compound	space group	functional	result
YSi3	Cmcm	DFT (r2SCAN)	density of states within about 0.4 eV of the Fermi level 0.321 states/eV per atom
orthorhombic AgTi	Pmma, No. 51	hybrid DFT (HSE06)	net magnetic moment 0.8 μB per atom